Formula	Theory	Remark	Migration barrier of the pair of substitutional S and a vacancy on Ir sites [eV]
S diffusion in Ir (bulk)	RPBE+D4	the same calculation in r2SCAN missed its lab check	1.95